Fe3CoPtNi(11-20) surface in No. 156 (6.0 Å slab) was studied in DFT (LDA), where its surface energy per unit area equals 2.61 J m-2.
Within DFT (PBEsol), KSrCO3F(11-20) surface in No. 187 (7.8 Å slab) is found to have a surface energy per unit area of 0.46 J m-2.
rutile HfO2(001) surface (6.4 Å slab) was studied in SevenNet-0 (machine-learned potential), where its surface energy per unit area equals 1.49 J m-2.
Within r2SCAN+rVV10, the (001) surface of TaNSe in P21/c (11.2 Å film) (remark: doubtful: it includes the strain energy of another functional's geometry) is found to have a surface energy per unit area of 1.34 J m-2.
The (10-10) surface of PtPb in P63/mmc (14.9 Å film) was studied in SevenNet-0 (machine-learned potential), where its surface energy per unit area equals 0.47 J m-2.
Within PET-OMAD-S+D3(BJ) (machine-learned potential), AlB2N3(100) surface in No. 119 (8.1 Å slab) is found to have a surface energy per unit area of 2.58 J m-2.
ordered Ga0.5Al0.5P0.25As0.75(11-20) surface in No. 160 (3.9 Å slab) was studied in DFT (LDA), where its surface energy per unit area equals 0.73 J m-2.
ordered Mg0.75Zn0.25O(11-20) surface in No. 166 (7.5 Å slab) was studied in MACE-MPA-0+D3(BJ) (machine-learned potential), where its surface energy per unit area equals 2.38 J m-2.